DFT results

When Au<sub>2</sub>CsN [Fd-3m] is calculated with r2SCAN+rVV10, the formation energy is -0.03 eV per atom.
We ran DFT-r2SCAN on Be<sub>2</sub>CaGe<sub>2</sub> [P4/nmm] and found that its formation energy is -0.31 eV per atom.
When SnEu<sub>2</sub>PbTe<sub>4</sub> [P4/mmm] is calculated with DFT-r2SCAN, the formation energy is -1.17 eV per atom.
We ran r2SCAN+U on LiGe2VO6 [P-1] and found that its formation energy is -2.05 eV per atom.